Within rev-vdW-DF2 with HSE06 band edges, Si incorporated on the Cu sublattice (SiCu) in cuprite Cu$_{2}$O (Δμ$_{i}$ = 0 for all elements, relative to the elemental phases) (remark: not checked against measurements) is found to have a formation energy with the Fermi level at midgap of 0.06 eV and a most stable charge state with the Fermi level at midgap of 1 e.